[MACE-MPA-0 (machine-learned potential)] In3Na5O4 (I4/mmm): minimum optical phonon frequency ω_min at the Γ point (imaginary modes negative) = -77.74 cm⁻¹
[DFT (PBEsol)] CoNiSi2 (P4/mmm): formation enthalpy = -0.47 eV per atom
[DFT (PBE)] Pt7Au (Fm-3m): near-Fermi-level density of states (DOS, window half-width ≈ 0.2 eV) = 1.517 states/eV per atom
[DFT (PBEsol)] Pd2GeSi (Pmc21): near-Fermi-level density of states (DOS, window half-width ≈ 0.2 eV) = 0.277 states/eV per atom
[DFT (PBEsol)] Ta5NbN6 (R3), at p = 3 GPa: relative volume variation = -1.161 %
[DFT (PBE)] Ti2NbN3 (Immm): cell length a = 3.037 Å, cell parameter along the b axis = 4.312 Å, lattice constant c = 9.169 Å, ρ = 6.379 g/cm^3, ⟨dNN⟩ = 2.128 Å, shortest N nearest-neighbour distance = 2.118 Å
[DFT (PBEsol)] CeO (R3m), at p = 3 GPa (remark: not the ground state): cell length a = 3.786 Å, lattice constant c = 18.46 Å, ρ = 6.789 g/cm^3, ⟨dNN⟩ = 2.283 Å, shortest Ce nearest-neighbour distance = 2.229 Å, longest center-to-vertex distance in the Ce coordination polyhedron = 2.502 Å; vs measured: CeO (Fm-3m) at ambient pressure: density = 7.9 g/cm³
[SevenNet-l3i5 (machine-learned potential)] Ca2ZrTiO6 (P4/mmm): K0 = 167 GPa
[HSE06@PBE] Ga2AlP3 (Cmc21), +0.8% isotropic strain within the (100) plane: calculated smallest direct gap = 2.435 eV
[DFT (PBEsol)] trigonal LiNbO3, -1.5% isotropic strain within the (11-20) plane: elastic strain energy = 4.144 meV per atom, mean biaxial stress (tension positive) = -3.949 GPa
[DFT (PBE)] Co2ZrSi2 (I4/mmm): ρ = 6.507 g/cm^3, ⟨dNN⟩ = 2.374 Å, cell length a = 3.742 Å, lattice constant c = 9.668 Å, average of the 16 shortest interatomic distances from the Zr site = 2.977 Å
[r2SCAN+rVV10] PtIr2NiSi4 (Pm): near-Fermi-level density of states (DOS, window half-width ≈ 0.2 eV) = 0.153 states/eV per atom